Calculated properties

| Compound | System | Method | Remark | Result |
|---|---|---|---|---|
| amorphous WO<sub>3</sub> with 4.1 × 10¹⁴ OH/cm² (model of W native oxide) | reaction OH* + AcOH → OAc* + H2O (AcOH = acetic acid), 1.46 nm² cell | ωB97M-V//r²SCAN+rVV10 | r2SCAN+rVV10 missed its lab check on barriers; from a constrained structure, not a true saddle; one patch of a glass that a learned potential made | activation barrier relative to the adsorbed state 1.26 eV; energy of the transition state with respect to the separated reactants 0.18 eV |
| anatase-type TiO<sub>2</sub> containing 1 interstitial H and 1 Ti-site Er for every 8 formula units | lowest arrangement found, stress-free, space group P1, the ideal anatase cell's axes a ≤ b | PBEsol | not checked against measurements | a-axis length 3.770 Å; unit-cell edge length b 3.808 Å; unit-cell edge length c 10.010 Å; unit-cell volume per formula unit (V/Z) 35.92 Å³; max(abs(α − 90°), abs(β − 90°), abs(γ − 90°)) 0.4 ° |